Simulation summary

- corundum (alumina), Hf$_\text{Al}$-Ge$_\text{Al}$ associate, charge -1, spin 1/2, about C3 symmetry, nucleus: Al with 6 O at 1.85 to 1.98 Å, 4.73 Å from the atom with the most spin, mean of 3 alike: DFT-HSE06 (remark: the isotropic part lacks core polarization) isotropic hyperfine parameter a for ²⁷Al 5.02 MHz, ²⁷Al anisotropic hyperfine constant b (A∥ = a + 2b) 0.36 MHz
- wurtzite aluminum nitride, Vac$_\text{Al}$-Hf$_\text{Al}$ associate, charge +1, spin 3/2, about Cs symmetry, nucleus: Al with 4 N at 1.87 to 1.89 Å, 1.89 Å from the atom with the most spin, mean of 2 alike: r2SCAN on HSE06 geometries (remark: the ground state is unsure; the isotropic part lacks core polarization) isotropic hyperfine parameter a for ²⁷Al -8.80 MHz, ²⁷Al anisotropic hyperfine constant b (A∥ = a + 2b) 0.40 MHz